Computed values

the V_O+H complex in a-SnZnO with Sn:Zn = 1:1 (at EF = E_CBM, against ½O2 and ½H2) was studied in DFT (r2SCAN) (remark: a learned potential made the glass; not checked against measurements), where its SD of E_form over sites (charge state +1) equals 0.51 eV.